First-principles data

- rock-salt YN (Fm-3m), yttrium vacancy, at the defect's most favorable μ limit: r²SCAN with HSE06 band edges formation energy with Fermi level at valence band top (charge +3) 5.07 eV, formation energy with Fermi level at valence band top (charge -2) 7.87 eV, formation energy with Fermi level at valence band top (charge -3) 8.14 eV
- FeSeS (Pmn21), (010) surface, ending in Se over Fe: r2SCAN empty surface states below conduction bottom 0.83 eV, tensile surface stress averaged over directions 1.6 N/m
- monoclinic SrGa2Ge2O8 (P2_1/c): r2SCAN formation energy -2.21 eV per atom
- trigonal LaScNi2Ga2 intermetallic (P-3m1), (10-11)-oriented surface, top layer Sc, then Ni: r2SCAN work function 2.80 eV